self-trapped holes (a peroxide at charge +2) in amorphous InGaZnO4 of low density (5.53 g/cm³) was studied in DD-PBE0 (remark: a learned potential made the glass; not checked against measurements, and a related check on crystals missed), where its standard deviation over sites at the top of the valence band of the transition level (+2/0) equals 0.23 eV and its standard deviation over sites at the top of the valence band of the transition level above valence band (+2/0) equals 0.22 eV.
Within HSE06 on r2SCAN geometries, a Ga atom (bonded to 4 O; 1.91 Å from the defect) at an O vacancy (charge +2; the missing O was bonded to 3 Ga; nearest metals Ga at 1.9 Å, Ga at 1.9 Å, Ga at 2.0 Å, Ga at 3.5 Å and Ga at 3.6 Å) in a-In-Ga-O (cation ratio In:Ga = 1:5) (remark: such values missed their lab check; a learned potential made the glass) is found to have a quadrupole coupling C_Q of ⁷¹Ga of -18.3 MHz.
Within HSE06, a Ga vacancy paired with Zn substituting for Ga in wurtzite gallium nitride (charge -1, spin 3/2, about C1 symmetry, nucleus: Ga with 4 N at 1.93 to 1.95 Å, 3.86 Å from the atom with the most spin) (remark: the isotropic part lacks core polarization) is found to have an isotropic ⁶⁹Ga hyperfine coupling a of -33.1 MHz and an axial ⁶⁹Ga hyperfine coupling b (A∥ = a + 2b) of -0.41 MHz.
The reaction SiH2Cl* → SiH2* + Cl* (decomposition of an adsorbed fragment; the group's Cl moves to a surface Si atom that is three or more bonds from its site, and its Si atom bonds to a surface Si atom that is two bonds from its site) at the two atoms of one dimer (Si-SiH2Cl and Ge-Cl) on otherwise unpassivated Si(001)-(2×1) (surface cell area 2.36 nm²) was studied in r2SCAN+rVV10 (remark: not checked against measurements; a state with two lone dangling bonds may have a lower, spin-polarized form; the reference surface relaxed to a lower form), where its reaction energy equals -0.58 eV.
Within HSE06, an oxygen divacancy in monoclinic hafnium oxide (O sites with 4 Hf ligands, mean bond length 2.20 Å, and 4 Hf ligands, mean bond length 2.20 Å, net spin moment 0 μB when the charge is 0 and 1 μB when it is -1, metastable geometry at charge 0) (remark: such energies were too low in their lab check) is found to have a vertical emission energy if radiative (electron capture at charge 0) of 0.15 eV and a vertical photoionization energy (electron release from charge -1) of 1.56 eV.
The band of the antisymmetric C-H stretch of CH3 bonded to N (the higher in wavenumber of 2 such; 6 modes per cell) at the reacting site after the step Hf(NEtMe)4 → Hf(NEtMe)3* + NEtMe* on bare Ge(100), with buckled dimers (p(2×2)) (1.3 nm² cell) was studied in r2SCAN+rVV10 (remark: the product may have lower forms), where its harmonic wavenumber (intensity-weighted mean) equals 3054 cm-1, its anharmonic wavenumber (Morse estimate) equals 2920 cm-1 and its harmonic wavenumber with D in place of H equals 2260 cm-1.
Within optB88-vdW//rev-vdW-DF2, the reaction Co(acac)2(g) + CH3OH(g) → Co(s) + 4 C2H4(g) + 2 CO2(g) + HCHO(g) (acac: acetylacetonate) (remark: this method missed its lab check, putting depositions too far uphill) is found to have an electronic reaction energy of 3.16 eV, a reaction free energy with each gas at 1 bar (200 °C) of -0.95 eV, a reaction free energy with each gas at 1 bar (300 °C) of -1.72 eV and a reaction free energy with each gas at 1 bar (400 °C) of -2.48 eV.
An In atom (bonded to 5 O; 3.75 Å from the defect) at an O vacancy with one H 3.8 Å away (charge -1; as H on metal; the missing O was bonded to 3 In; the metals nearest to the vacant site are In at 1.8 Å, In at 1.9 Å, In at 2.2 Å, In at 3.5 Å and In at 3.5 Å) in amorphous In2O3 was studied in LAK on r2SCAN geometries (remark: such values missed their lab check, which had only other elements; a learned potential made the glass; it may ionize in a larger cell; metals trap two of the electrons, and in HSE06 such forms are almost never as stable as charge +1), where its quadrupole coupling C_Q of ¹¹⁵In equals -374 MHz.
the first intermediate in the aqueous cleavage of the Ge-Ge bond of Ge(OH)-Ge at a corner of a ten-atom cage cut from germanium and capped with H, as on a (111) face (a cluster model of germanium) by water (3 further explicit waters, in pure water, associative path; at this point: adduct) was studied in B3LYP-D4/C-PCM, where its Ge-Ge distance (bond to the leaving group) equals 2.458 Å.
subsurface H interstitial in W(100) (H areal density 1.2 nm⁻², energetically preferred site in the top 2.15 Å of the solid) was studied in rev-vdW-DF2, where its vibrational frequency of H in the fixed host (lowest of three modes) equals 645 cm⁻¹, its vibrational frequency of H in the fixed host (middle of three modes) equals 1439 cm⁻¹ and its vibrational frequency of H in the fixed host (highest of three modes) equals 1680 cm⁻¹.
A Ga atom (with a share of the trapped electrons; neighbours O at 1.87, 1.89 and 1.97 Å; nearest metal Ga at 2.43 Å; 3.09 Å from the defect) at interstitial H (charge -1; as a hydroxyl; nearest metals Ga at 2.5 Å, Ga at 2.5 Å, Ga at 2.6 Å, Ga at 3.0 Å and Ga at 3.1 Å) in a-Ga-Zn-O (cation ratio Ga:Zn = 2:1) was studied in LAK on r2SCAN geometries (remark: such values missed their lab check; a learned potential made the glass; metals trap two of the electrons; includes a lasting rearrangement of the glass; the sign means little, as η is near 1), where its quadrupole coupling C_Q of ⁷¹Ga equals 23.7 MHz and its field-gradient asymmetry η equals 0.93.
wz-ZnO with a cation-site Cd concentration of 25% (film orientation (0001), biaxial strain +1%, one Zn36Cd12O48 SQS, switching path: uniform, via layered hexagonal) was studied in r2SCAN (remark: not checked against measurements), where its switching barrier equals 181.9 meV per formula unit, its energy of the reversed state relative to the start, with the dopants left in place equals 0.8 meV per formula unit and its spontaneous polarization (half the charge switched along c) equals 74.1 μC/cm².
Rh2/Al(111) (putative global minimum, including any reaction with the surface) was studied in RPBE (remark: the same calculation in r2SCAN+rVV10 missed its lab check; it reacts with the surface, and a lower structure may well be missing), where its binding energy per atom against isolated adatoms (positive if bound) equals 0.16 eV.
Al substituting for Si in zirconium silicate in I41/amd (charge 0, spin 1/2, about Cs symmetry, nucleus: Zr with 8 O at 2.10 to 2.36 Å, 2.36 Å from the atom with the most spin) was studied in PBEsol on HSE06 geometries (remark: a lower, rearranged state exists; the isotropic part lacks core polarization), where its axial ⁹¹Zr hyperfine coupling b (A∥ = a + 2b) equals 0.30 MHz.
Ni substituting for Zr in baddeleyite (zirconia) (M_tot = 1 μ_B at q = +1, M_tot = 2 μ_B at q = 0) was studied in DD-r2SCAN (remark: the same atoms are lower as another defect; the host itself traps this carrier about as well), where its transition level above valence band (+1/0) equals 0.87 eV and its transition level below conduction band (+1/0) equals 5.14 eV.
The band of the antisymmetric deformation of CH3 bonded to three Mo (the higher in wavenumber of 2 such; one mode per cell) at the reacting site after the step AlMe2(OiPr) → AlMe(OiPr)* + Me* on bare (110)-oriented Mo (1.1 nm² supercell) was studied in PBEsol (remark: not checked against measurements; the product may have lower forms), where its infrared intensity (per cell, field normal to the surface) equals 0.0 km/mol.
A Ga atom (bonded to 4 O; 2.80 Å from the defect) at an O vacancy (charge 0; the missing O was bonded to 1 In, 2 Ga and 1 Zn; nearest metals Ga at 1.5 Å, Zn at 1.8 Å, In at 2.3 Å, Ga at 2.8 Å and Zn at 3.1 Å) in amorphous indium gallium zinc oxide with an atomic ratio of In:Ga:Zn = 1:4:1 was studied in LAK on r2SCAN geometries (remark: such values missed their lab check; a learned potential made the glass; the sign means little, as η is near 1), where its quadrupole coupling C_Q of ⁷¹Ga equals 13.9 MHz.
A C interstitial defect in tantalum diboride in P6/mmm (preferred site, C adjacent to 2 B, host B shifted off lattice positions, C from CH4 with H2 evolution) was studied in r2SCAN (remark: not checked against measurements; the real crystal is probably full of vacancies, unlike this ideal one), where its solution energy (without zero-point energy) equals 6.98 eV and its solution energy (with zero-point energy) equals 6.45 eV.
The band of the antisymmetric C-H stretch of CH3 bonded to three Ru (4 modes per cell) at the reacting site before the step AlMe2* → AlMe* + Me* (earlier: AlMe3 monomer dissociates at its bond to Me) on bare (0001)-oriented Ru (1.0 nm² supercell) was studied in r2SCAN+rVV10 (remark: not checked against measurements; one Me had left the Al atom beforehand, which the equation doesn't show; other bonds also changed, which the equation doesn't show), where its infrared intensity (per cell, field normal to the surface) equals 0.1 km/mol.
The reaction O-SiMe2(NMe2)* + O → O-SiOMe(NMe2)* + Me (ligand's substitution by a radical; following O-H* + SiMe2(NMe2)2 → O-SiMe2(NMe2)* + HNMe2; the grafted Si is bonded to one O of the surface) on OH-terminated α-cristobalite SiO2(101) with 4.9 OH nm⁻² as single silanols (1.63 nm² surface cell) was studied in HSE06-D3(BJ)//r2SCAN+rVV10 (remark: not checked against measurements), where its reaction energy (from the separated reactants to the separated products) equals -1.95 eV.
Within transition-state theory with Eckart tunneling on ωB97M-V//ωB97X-D3(BJ), the reaction of SiCl(CH3)(NH2)2 with NH3 to form SiCl(NH2)3 and CH4 in the gas phase (remark: this method missed its lab check on rates) is found to have a log10 of the rate constant in cm³ molecule⁻¹ s⁻¹ (100 °C, high-pressure limit) of -36.4, a log10 of the rate constant in cm³ molecule⁻¹ s⁻¹ (200 °C, high-pressure limit) of -32.0, a log10 of the rate constant in cm³ molecule⁻¹ s⁻¹ (300 °C, high-pressure limit) of -29.0 and a log10 of the rate constant in cm³ molecule⁻¹ s⁻¹ (400 °C, high-pressure limit) of -26.9.
N_Si in the vicinity of the SiO2/Si(001) interface (Δz = 1.5 Å into Si from interface 2, bonded to 2 O, 2 Si) was studied in HISS (remark: one site in one model; one charge is only metastable; a nearby site is lower; a lower state of another sort isn't counted; includes a wider rearrangement of the stack; its rebonding leaves an atom further out short of a bond; the same calculation in HSE06 missed its lab check), where its transition level above valence band of Si (-1/-2) equals 4.32 eV and its transition level above valence band of Si (-1/-3) equals 3.07 eV.
Within DLPNO-CCSD(T)/CBS//B3LYP-D4 plus ωB97M-V/SMD solvation, the solution-phase oxidation by HO2⁻ of the Si–Si linkage in SiH2(SiH3)–SiH3 (a cluster mimicking silicon, with water as solvent) (microsolvated by 2 additional H2O, etchant at 1 M, multistep oxidative route, not the lowest identified) (remark: this method missed its lab check) is found to have a Gibbs energy barrier at 25 °C (largest rise from the reactants or any minimum reached first) of 50.8 kJ/mol.
rutile TiO2 with 1 Dy for Ti and 1 interstitial H in 16 formula units (lowest arrangement found, stress-free, space group P1) was studied in r2SCAN+rVV10 (remark: not checked against measurements; the rutile cell can't hold a distortion that may lower it), where its mean bond length of Ti equals 1.951 Å, its shortest bond of Ti equals 1.847 Å, its effective coordination number of Ti equals 5.8, its largest displacement of Ti from its ideal site equals 0.22 Å, its mean bond length of Dy equals 2.194 Å and its shortest bond of Dy equals 2.171 Å.